Calculated properties

V₃Re(111) surface (space group Fm3̄m, #225); r²SCAN; surface energy: 3.14 J/m²